{"formula": "K4MgPu3O12", "sg": "Im-3m, cubic", "xc": "r2SCAN+U", "number of 3p electrons per potassium atom in filled states": 6.0, "potassium 3p band centre (filled states only, valence band top at zero) [eV]": -12.31, "number of 6d electrons per plutonium atom in filled states": 1.6, "plutonium 6d band centre (filled states only, valence band top at zero) [eV]": -3.76, "number of 5f electrons per plutonium atom in filled states": 4.7, "plutonium 5f band centre (filled states only, valence band top at zero) [eV]": -2.22}
{"formula": "C6H3N5O6", "sg": "Pca21, orthorhombic", "xc": "r2SCAN+rVV10", "number of 2p electrons per carbon atom in filled states": 2.5, "carbon 2p band centre (filled states only, valence band top at zero) [eV]": -5.46, "number of 1s electrons per hydrogen atom in filled states": 0.7, "hydrogen 1s band centre (filled states only, valence band top at zero) [eV]": -6.94, "number of 2p electrons per oxygen atom in filled states": 4.4, "oxygen 2p band centre (filled states only, valence band top at zero) [eV]": -3.55}
{"formula": "MgCdTe2", "sg": "R3m, rhombohedral", "xc": "r2SCAN+rVV10", "number of 4d electrons per cadmium atom in filled states": 10, "cadmium 4d band centre (filled states only, valence band top at zero) [eV]": -8.06, "number of 5s electrons per tellurium atom in filled states": 1.9, "tellurium 5s band centre (filled states only, valence band top at zero) [eV]": -10.49, "number of 5p electrons per tellurium atom in filled states": 5.2, "tellurium 5p band centre (filled states only, valence band top at zero) [eV]": -1.77}
{"formula": "Ir(SO4)2", "sg": "C2/m, monoclinic", "xc": "r2SCAN+rVV10", "number of 5d electrons per iridium atom in filled states": 6.8, "iridium 5d band centre (filled states only, valence band top at zero) [eV]": -3.31, "number of 3p electrons per sulfur atom in filled states": 1.3, "sulfur 3p band centre (filled states only, valence band top at zero) [eV]": -7.51, "number of 2p electrons per oxygen atom in filled states": 4.7, "oxygen 2p band centre (filled states only, valence band top at zero) [eV]": -4.47}